Calculated properties

PBEsol run on Mo(110) (clean), band of the symmetric Mo-C stretch of CH3 bonded to three Mo (one mode per cell) at the reacting site after the step NMe2* → NMe* + CH3* (earlier: NMe2 is adsorbed alone), 1.1 nm² cell (remark: not checked against measurements; the product may have lower forms) finished: infrared intensity (per cell, field normal to the surface) = 0.0 km/mol
r²SCAN+rVV10 run on SiO2(101) (α-cristobalite, 4.9 single silanols/nm²), band of the torsion of OH bonded to Si (one mode per cell) at the reacting site before the step O-HfCl3* + H2Se → O-HfCl2(SeH)* + HCl (earlier: HfCl4 binds at O-H and loses Cl as HCl), 1.6 nm² cell (remark: not checked against measurements) finished: infrared intensity (per cell, field normal to the surface) = 3.5 km/mol
PBEsol run on Si(100)-(2×1), with one NH2 and one H on each dimer, and every NH2 on the same side of the row, band of the wag of NH2 bonded to Si (4 modes per cell) at the reacting site before the step N-H* + HfCl4 → N-HfCl3* + HCl, 1.2 nm² cell (remark: not checked against measurements) finished: infrared intensity (per cell, field normal to the surface) = 190 km/mol
rev-vdW-DF2 run on Ge(100)-(2×1) with coadsorbed SH and H (one pair per dimer, all SH along one edge of the dimer row), band of the Si-S stretch of S bonded to Ge and Si (one mode per cell) at the reacting site after the step S-H* + SiMe3(NMe2) → S-SiMe3* + HNMe2, 1.3 nm² cell (remark: not checked against measurements; the product may have lower forms) finished: infrared intensity (per cell, field normal to the surface) = 23 km/mol